1. ordered Ga₀.₅Al₀.₅N in P4/mmm, -3% uniaxial strain along [001], other dimensions held: PET-OMAD-S (machine-learned potential) E_strain 10.55 meV/atom, uniaxial stress (tension positive) -13.77 GPa
2. Mg4SeTe3 in P3m1, -1.5% biaxial strain in the (0001) plane, other dimensions held: PET-MAD-S 1.6 (machine-learned potential) E_strain 3.915 meV/atom, mean in-plane stress (negative in compression) -1.366 GPa
3. Hf2TiSiO8 in I-4m2, +2.4% shear strain between [110] and [001]: PBE me* 1.71 m₀
4. Pb₂CuCdO₄ in P4/mmm: MACE-MPA-0 (machine-learned potential) heat of formation -0.89 eV/atom
5. NaZnHBr₂ in Pmmm, at 5 GPa: PBE theoretical band gap 1.50 eV
6. BiSbSe₃ in Cm, at 6 GPa: PBE+D3(BJ) lattice parameter a 14.12 Å, b-axis lattice constant 3.894 Å, unit-cell parameter c 8.600 Å, density ρ 7.981 g cm⁻³, average nearest-neighbor distance 2.715 Å, minimum distance from Se to its nearest neighbors 2.640 Å
7. PbSrNb₂O₆ in P4/mmm, on the lattice of BaSrNb2O6: PBE+rVV10L theoretical band gap 0.00 eV
8. kalsilite (KAlSiO4) in P63, -1% biaxial strain in the (11-20) plane: PBEsol harmonic mean of the directional hole effective masses 1.967 m₀, E_strain 1.664 meV/atom, mean in-plane stress (negative in compression) -1.617 GPa
9. VFeSb in F-43m, on the lattice of NbFeSb: PET-OMat-S (machine-learned potential) lowest ω_opt(Γ) (< 0 if imaginary) 179.8 cm⁻¹
10. Li₃Cd in Fm3̄m, on the lattice of Li3Au: PET-OMAD-S (machine-learned potential) K0 44 GPa
11. NiAsS₃, 2D form, on the lattice of NiPS3: PBE total magnetic moment per atom 0.20 μB per atom
12. NaMn4AgO8 in Pc: PBE+U max. atomic spin moment ms 3.900 μ_B
13. In5Al2PAs6 in Imm2, -0.5% biaxial strain in the (001) plane: PBEsol theoretical band gap 0.25 eV
14. TiCrN2 in P-6m2: SevenNet-l3i5 (machine-learned potential) lowest ω_opt(Γ) (< 0 if imaginary) 69.77 cm⁻¹
15. ScNbSi₂ in Amm2: PBE+D2 (remark: doubtful: it includes the strain energy of another functional's geometry) heat of formation -0.34 eV/atom
16. La₂SSe₂, 2D form: PET-OMat-S (machine-learned potential) heat of formation -1.94 eV/atom